Simulation summary

TiWCSi (space group No. 160), biaxially strained by -1.2% in the (0001) plane
functional: r2SCAN meta-GGA
volume per atom: 12.9 Å³ per atom

Hf3NbRh12 (space group Im-3m), at 4 GPa
functional: DFT (PBEsol)
volume per atom: 14.4 Å³ per atom